DFT results

Ga2Sb2Se3Te3 (P2/m, #10) by r2SCAN+D3(BJ) → theoretical electronic band gap 0.00 eV
MgO3Sn2 (Pmn21, #31), +2% biaxial strain in the (001) plane, other dimensions held by HSE06 → theoretical electronic band gap 2.21 eV
Co2GaHf2Pt2Zn (P-4m2, #115), +0.75% uniaxial strain along [110] by r²SCAN → theoretical electronic band gap 0.00 eV
TiSnPtTe6 (Cm) by sX-LDA → theoretical electronic band gap 0.20 eV
LiTiPO (Pmma) by HSE06 → theoretical electronic band gap 0.00 eV
AlFeGa (I4mm, #107), at 8 GPa by OFR2 (remark: doubtful: the gap is so narrow that the bands may be crossed or inverted) → theoretical electronic band gap 0.13 eV
CdSeO4 (Pmn21) by LDA → theoretical electronic band gap 1.99 eV
C4H4O2 (P21, #4), at 2 GPa by SOGGA11 → theoretical electronic band gap 3.65 eV